Calculated properties

At the PBE0-D3(BJ)//ωB97X-D3(BJ) level, OH⁻ formation from gaseous NbO(OH) by electron-induced ion-pair dissociation, leaving NbO⁺ (remark: not checked against measurements) shows a thermodynamic energy threshold E_thr at 0 K of 10.18 eV. At the ωB97M-V//ωB97X-D3(BJ) level, the dissociative (e,2e) reaction of gas-phase AlOF2 leading to neutral AlOF and the F⁺ ion (remark: not checked against measurements) shows a thermodynamic energy threshold E_thr at 0 K of 22.40 eV. According to ωB97M-V//ωB97X-D3(BJ), the gas-phase ion-pair formation e⁻ + InMe(nBu) → InMe⁻ + nBu⁺ (rearranged) + e⁻ (remark: not checked against measurements) has a thermodynamic energy threshold E_thr at 0 K of 7.78 eV. At the r2SCAN-D4//ωB97X-D3(BJ) level, the gas-phase dissociative electron attachment e⁻ + Si(tBu)Cl2 → SiCl2 + tBu⁻ (remark: not checked against measurements) shows a thermodynamic energy threshold E_thr at 0 K of 1.93 eV. According to B2GP-PLYP-D3(BJ)//ωB97X-D3(BJ), the gas-phase dissociative electron attachment e⁻ + SiCl3(acac) → SiCl2(acac) + Cl⁻ (acac: acetylacetonato) (remark: not checked against measurements) has a thermodynamic energy threshold E_thr at 0 K of -0.63 eV. According to PBE0-D3(BJ)//ωB97X-D3(BJ), the ionizing electron–Ru(CO)2(N2) collision in the gas phase that yields the Ru(CO)2 cation, a neutral N2 fragment and 2 free electrons (remark: not checked against measurements) has a thermodynamic energy threshold E_thr at 0 K of 8.36 eV. At the CCSD(T)//ωB97X-D3(BJ) level, the gas-phase ion-pair formation e⁻ + BCl2(OiPr) → BCl2⁻ + OiPr⁺ (rearranged) + e⁻ (remark: not checked against measurements) shows a thermodynamic energy threshold E_thr at 0 K of 10.19 eV. At the r2SCAN-D4//ωB97X-D3(BJ) level, the gas-phase dissociative electron attachment e⁻ + InMe2(SMe) → InMe(SMe)⁻ + CH3 (remark: not checked against measurements) shows a thermodynamic energy threshold E_thr at 0 K of 0.62 eV.